Task: estimate the rev-vdW-DF2 result for substitutional Cl at a lattice site 2.2 Å below the stepped Ir(211) surface (structural relaxation displaces chlorine from the site) (remark: metastable, as the impurity lies over 1 eV lower away from the site).
Answer: height of Cl above the clean surface's top atoms -2.10 Å, displacement of Cl from the lattice site 0.86 Å, distance from Cl to the nearest Ir 2.29 Å, Bader charge of Cl -0.26 e and largest displacement of a host atom 0.38 Å

Q: What does rev-vdW-DF2 give for a single Cl dopant replacing a host atom 4.5 Å under the Pd(111) surface?
A: The height of Cl above the clean surface's top atoms is -4.76 Å, the displacement of Cl from the lattice site is 0.26 Å, the distance from Cl to the nearest Pd is 2.59 Å, the Bader charge of Cl is -0.32 e and the largest displacement of a host atom is 0.05 Å.

Task: estimate the rev-vdW-DF2 result for Cl substituting for one Al atom in the top layer of Al/Rh-terminated RhAl(110) (Cl relaxes off the site).
Answer: height of Cl above the clean surface's top atoms 1.34 Å, displacement of Cl from the lattice site 1.82 Å, distance from Cl to the nearest Al 2.31 Å, distance from Cl to the nearest Rh 2.66 Å, Bader charge of Cl -0.65 e and largest displacement of a host atom 0.12 Å

Task: estimate the rev-vdW-DF2 result for the Al-terminated Al3Ti(110) slab with one Cl atom substituted for Al in its uppermost atomic plane (structural relaxation displaces chlorine from the site).
Answer: height of Cl above the clean surface's top atoms 1.13 Å, displacement of Cl from the lattice site 1.94 Å, distance from Cl to the nearest Al 2.22 Å, distance from Cl to the nearest Ti 2.63 Å, Bader charge of Cl -0.82 e and largest displacement of a host atom 0.21 Å